Calculated properties

* ATS-SiO2 (355 K, 1 bar), adsorptive: pure SF6: VASP (PBE-D3) −ΔH_ads 38.8 kJ/mol, intracrystalline transport barrier 2.35 RT